Simulation summary

trigonal Sn₃S₂Se₄ [P3m1, trigonal], substitutional antimony on the selenium site (Sb_Se) (site 4 of 4), 1 in 16 / r2SCAN+rVV10 (remark: doubtful: it includes the strain energy of another functional's geometry) / substitution energy: 2.42 eV
tetragonal RhCuAl₄ intermetallic [I422, tetragonal], substitutional zinc on the aluminum site (Zn_Al), 1 in 16 / PBEsol (remark: doubtful: it includes the strain energy of another functional's geometry) / substitution energy: 0.51 eV
monoclinic AlGa₂N₂P [Cm, monoclinic], substitutional cadmium on the gallium site (Cd_Ga) (site 2 of 4), 1 in 8 / PET-OMat-S (machine-learned potential) / substitution energy: 1.22 eV
hexagonal aluminum thallium sulfide (AlTlS₂) [P6₃/mmc, hexagonal], substitutional indium on the aluminum site (In_Al), 1 in 8 / PET-OMat-S (machine-learned potential) / substitution energy: 1.40 eV
triclinic indium gallium aluminum arsenide (InGa₂AlAs₄) [P1, triclinic], substitutional tin on the gallium site (Sn_Ga) (site 2 of 2), 1 in 8 / SevenNet-l3i5 (machine-learned potential) / substitution energy: 0.78 eV
cubic ordered Sn₀.₅Ge₀.₅ [F4̄3m, cubic], substitutional aluminum on the tin site (Al_Sn), 1 in 16 / PET-OMat-S (machine-learned potential) / substitution energy: -0.01 eV
monoclinic Zr₈C₃N₅ [Cm, monoclinic], substitutional silicon on the carbon site (Si_C) (site 2 of 3), 1 in 9 / r²SCAN / substitution energy: 3.64 eV
tetragonal diiron arsenide [P4/nmm, tetragonal], substitutional platinum on the iron site (Pt_Fe) (12-fold site), 1 in 16 / r²SCAN / substitution energy: -0.12 eV
hexagonal Nb₅C₂N₃ [P6̄m2, hexagonal], substitutional silicon on the carbon site (Si_C), 1 in 8 / PET-MAD-S 1.6 (machine-learned potential) / substitution energy: 2.63 eV
tetragonal ordered Si₀.₅Ge₀.₂₅Sn₀.₂₅ [P4̄m2, tetragonal], substitutional antimony on the silicon site (Sb_Si), 1 in 16 / PET-OMAD-S (machine-learned potential) / substitution energy: 0.36 eV
half-Heusler ScPtSb [F-43m], Hf substituting for Sc, 1 in 16 / PBE (remark: doubtful: it includes the strain energy of another functional's geometry) / substitution energy: 1.35 eV
triclinic ordered Sn₀.₂₅Si₀.₇₅ [P1, triclinic], substitutional aluminum on the silicon site (Al_Si) (site 9 of 9), 1 in 18 / SevenNet-0 (machine-learned potential) / substitution energy: -0.09 eV
orthorhombic barium thorium bromide (BaThBr₆) [Pmma, orthorhombic], substitutional yttrium on the thorium site (Y_Th), 1 in 4 / MACE-MPA-0 (machine-learned potential) (remark: doubtful: it includes the strain energy of another functional's geometry) / substitution energy: 1.10 eV
monoclinic hafnium zirconium titanium nitride (HfZrTiN₃) [C2, monoclinic], substitutional oxygen on the nitrogen site (O_N) (site 2 of 3), 1 in 15 / vdW-DF-cx (remark: doubtful: it includes the strain energy of another functional's geometry) / substitution energy: -1.27 eV
ZrTiS3Se [P3m1], I substituting for Se, 1 in 4 / rev-vdW-DF2 / substitution energy: -0.18 eV
Ga2Al3As4Sb [Cm], Zn substituting for Ga (next to 1 As and 3 Sb), 1 in 6 / PBEsol (remark: doubtful) / substitution energy: 0.28 eV